| compound | symmetry | method | result |
|---|---|---|---|
| orthorhombic MoTaTi2 | No. 71 | r²SCAN | quadrupole coupling size (Ta) 917 MHz; highest NQR line (Ta) 197 MHz; field gradient Vzz (Mo) 8.02 ×10²¹ V/m²; field gradient's asymmetry (Mo) 0.05; quadrupole coupling size (Mo) 4.27 MHz; highest NQR line (Mo) 1.28 MHz |
| AgHg3Cl8 | P-1 | r2SCAN+rVV10 | theoretical band gap 0.7 eV |
| orthorhombic GaZn2AuLa | No. 44 | r²SCAN | absorption of a small sphere in water (400 to 700 nm) 24 μm²/μm³; absorption of a small sphere in water (700 to 1350 nm) 5.5 μm²/μm³ |
| trigonal NpLiKBr6 | No. 163 | r2SCAN+U | band centre from the valence band top (filled shells, Br 4p) -1.16 eV |
| La5Ni2Si | I4/mcm | r²SCAN | plasma frequency 2.39 eV; rms Fermi velocity 2.95 ×10⁵ m/s; resistivity times mean free path 27.2 ×10⁻¹⁶ Ω m²; lowest plasma frequency 1.63 eV; highest plasma frequency 2.69 eV; resistivity times mean free path along best axis 22.4 ×10⁻¹⁶ Ω m² |
| tetragonal Sn2Pd4Sr | No. 136 | r²SCAN | mean Bader basin volume (Sr) 18.5 Å³; mean Bader basin volume (Pd) 20.1 Å³; mean Bader basin volume (Sn) 20.9 Å³ |
| monoclinic BiNO6Se | No. 15 | r2SCAN+rVV10 | electrons per atom (filled shells, Se 4p) 2.1; band centre from the valence band top (filled shells, Se 4p) -4.73 eV; electrons per atom (filled shells, O 2p) 4.7; band centre from the valence band top (filled shells, O 2p) -2.99 eV |
| ZnAl2Se2S2 | Pm | r2SCAN+SOC | valence spin splitting 0.00 meV; conduction spin splitting 0.00 meV; conduction spin splitting coefficient α 0.12 eV Å |
| SrLaCuSe3 | P21/m | r2SCAN+rVV10 | distance to the next valence band 0.12 eV |
| Ca3NpN4 | I4/mmm | r2SCAN shifted to the HSE06 gap | refractive index at 589 nm (across c) 2.73; refractive index at 589 nm (along c) 2.61 |
| cubic InTl2LiF6 | No. 225 | r²SCAN | electron density of states mass 1.4 m_e; effective density of conduction states at 300 K 4e+19 per cm³; distance to the next conduction band 1.33 eV; hole mass 1.9 m_e; hole density of states mass 9.3 m_e; effective density of valence states at 300 K 7.1e+20 per cm³ |
| C12H12Br6N6Re | P-1 | r2SCAN+rVV10 | electrons per atom (filled shells, Re 5d) 5.1; band centre from the valence band top (filled shells, Re 5d) -2.64 eV; electrons per atom (filled shells, C 2p) 2.6; band centre from the valence band top (filled shells, C 2p) -5.16 eV; electrons per atom (filled shells, N 2p) 2.6; band centre from the valence band top (filled shells, N 2p) -6.36 eV |
| triclinic C30H16N4 | No. 2 | r2SCAN+rVV10 | theoretical band gap 0.6 eV |
| monoclinic C6H8N2O4 | No. 14 | r²SCAN | r2SCAN gap without the coupling 3.40 eV |
| trigonal Ga7Au12Ba2 | No. 147 | r²SCAN | mean Bader charge (Ba) 1.35 e; mean Bader charge (Au) -0.57 e; mean Bader charge (Ga) 0.60 e |
| Ba5In5Sn | P-6m2 | r²SCAN | states at Fermi level with spin-orbit coupling 0.34 per eV per atom |
| Be2(BO3)(OH) | Pbca | r²SCAN | field gradient Vzz (H) 3.73 ×10²¹ V/m²; field gradient's asymmetry (H) 0.08; quadrupole coupling size (H) 0.258 MHz; highest NQR line (H) 0.198 MHz; field gradient Vzz (B) 2.58 ×10²¹ V/m²; field gradient's asymmetry (B) 0.04 |
| Ba2YNpO6 | C2/m | r2SCAN+U | mean Bader basin volume (Ba) 23.8 Å³; mean Bader basin volume (Y) 12.2 Å³; mean Bader basin volume (Np) 14.7 Å³; mean Bader basin volume (O) 14.9 Å³ |
| tetragonal GaIn4Pd | No. 141 | r²SCAN | quadrupole coupling size (Ga) 1.93 MHz; highest NQR line (Ga) 0.964 MHz |
| Y3GaS2 | Immm | r²SCAN | band centre from the Fermi level (filled shells, S 3p) -4.86 eV |
| orthorhombic Sn2Al2Y3 | No. 71 | r²SCAN | absorption of a small sphere in water (400 to 700 nm) 14 μm²/μm³; absorption of a small sphere in water (700 to 1350 nm) 5.6 μm²/μm³ |
| tetragonal TlCsGeBr2Cl2 | No. 107 | r2SCAN+rVV10 | electron mass (in the ab plane) 0.23 m_e; electron mass (along c) 8.6 m_e |
| Mg5InGa2 | Imm2 | r²SCAN | field gradient Vzz (In) 4.88 ×10²¹ V/m²; field gradient's asymmetry (In) 0.89; quadrupole coupling size (In) 91.1 MHz; highest NQR line (In) 14.2 MHz |
| orthorhombic InScCa | No. 62 | r²SCAN | states at the Fermi level per eV per atom of its element (Ca 3d) 0.012; states at the Fermi level per eV per atom of its element (Sc 3d) 0.036; states at the Fermi level per eV per atom of its element (In 5s) 0.00; states at the Fermi level per eV per atom of its element (In 5p) 0.020 |